rev-vdW-DF2//r²SCAN+rVV10 gives H2 adsorbed on amorphous SiO$_{2}$ at 4.1 OH per nm² with surface O-MoO$_{2}$Br* formed via O-H* + MoO$_{2}$Br$_{2}$ → O-MoO$_{2}$Br* + HBr (1.45 nm² cell) (remark: not checked against measurements; one patch of a glass that a learned potential made; the slab has a lower form) a molecular E$_{ads}$, negative for exothermic adsorption of -0.15 eV.
rev-vdW-DF2//r²SCAN+rVV10 predicts that (cyclopentadienyl)tris(dimethylamido)hafnium adsorbed on a full inhibitor layer of acetylacetone (enol) (bound by Hacac → C5H7O2* + ½ H2; 2.7 per nm²) on bare W(110) (1.48 nm² cell) (remark: not checked against measurements) has a molecular E$_{ads}$, negative for exothermic adsorption of -0.69 eV.
ωB97M-V//r²SCAN+rVV10 gives tricarbonyl(trimethylenemethane)ruthenium adsorbed on a full inhibitor layer of benzenethiol (bound by PhSH + NH2* → C6H5S* + NH3; 3.4 per nm²), less one molecule per cell, on amorphous Si$_{3}$N$_{4}$, surface groups: 4.3 NH$_{2}$/nm² + 4.3 NH/nm² (1.16 nm² cell) (remark: not checked against measurements; one patch of a glass that a learned potential made; the slab has a lower form) a molecular E$_{ads}$, negative for exothermic adsorption of -0.61 eV.
optB88-vdW//r²SCAN+rVV10 gives tetrakis(dimethylamido)hafnium adsorbed on a full inhibitor layer of chlorotrimethylsilane (bound by SiMe3Cl → SiC3H8Cl* + ½ H2; 1.9 per nm²), less one molecule per cell, on bare Ru(0001) (1.57 nm² cell) (remark: not checked against measurements; includes a rearrangement of the surface; the inhibitors move aside, over an unknown barrier; the reference layer relaxed to a lower form) a molecular E$_{ads}$, negative for exothermic adsorption of -1.80 eV.
rev-vdW-DF2//r²SCAN+rVV10 predicts that Mo(CO)6 adsorbed on a full inhibitor layer of iodoethane (bound by EtI + H* → C2H5* + HI; 4.5 per nm²) on a-Al$_{2}$O$_{3}$ with a surface OH coverage of 7.2 per nm² (1.11 nm² cell) (remark: not checked against measurements; one patch of a glass that a learned potential made; the slab has a lower form) has a molecular E$_{ads}$, negative for exothermic adsorption of -0.49 eV.
r²SCAN+rVV10 predicts that bis(cyclopentadienyl)dimethylhafnium adsorbed on a full inhibitor layer of acetic acid (bound by AcOH + OH* → C2H3O2* + H2O; 6.7 per nm²), less one molecule per cell, on a-HfO$_{2}$ with a surface OH coverage of 6.7 per nm² (1.19 nm² cell) (remark: not checked against measurements; one patch of a glass that a learned potential made) has a molecular E$_{ads}$, negative for exothermic adsorption of -0.74 eV.